Computed values

DFT-LDA predicts that W2Mo (Cmme) has a mean atomic volume of 15 Å³/atom.

GGA-PBEsol gives Al<sub>3</sub>As<sub>5</sub>In<sub>3</sub>P (Cm, no. 8) a mean atomic volume of 25 Å³/atom.

DFT-LDA predicts that the (10-10) face of bromellite (beryllium monoxide) (thickness t = 9.3 Å) has a conduction band minimum below the vacuum level of 1.6 eV. When BeO (P63mc) is measured, the electron affinity is 1.5 eV.

PBE+D3(BJ) predicts that an atomically thin sheet of SSeSi (P3m1, no. 156) (layer count 2) (remark: doubtful) has an ionization potential of 5.9 eV.